First-principles data

According to DFT-r2SCAN, a self-supporting film (orientation (111), thickness 0.31 nm) of CoSi₂ (Fm3̄m, No. 225) (3-atomic-layer slab, both surfaces Si-terminated, unrelaxed spacing of 0.77 Å to the subsurface Co layer, T = 300 K, transport along [12̄1]) (remark: not checked against measurements) has a ballistic-limit G/W (chemical potential shift Δμ = -0.2 eV) of 4.98 G₀/nm, a ballistic-limit G/W (chemical potential shift Δμ = -0.1 eV) of 4.66 G₀/nm, a ballistic-limit G/W (chemical potential shift Δμ = +0.1 eV) of 4.09 G₀/nm and a ballistic-limit G/W (chemical potential shift Δμ = +0.2 eV) of 3.85 G₀/nm.